When an In atom (bonded to 5 O and 1 H; to 5 O without the defect; 2.31 Å from the defect) at an O vacancy with one H 2.6 Å away (charge -1; as H on metal; the missing O was bonded to 3 In; the metals nearest to the vacant site are In at 1.6 Å, In at 2.2 Å, In at 2.5 Å, In at 2.8 Å and Ga at 3.0 Å) in amorphous InGaO_x (In/Ga = 3/1) is calculated with HSE06 on r²SCAN geometries (remark: such values missed their lab check, which had only other elements; a learned potential made the glass; it may ionize in a larger cell; metals trap two of the electrons, and in HSE06 such forms are almost never as stable as charge +1), the quadrupole coupling constant C_Q of ¹¹⁵In is 311 MHz.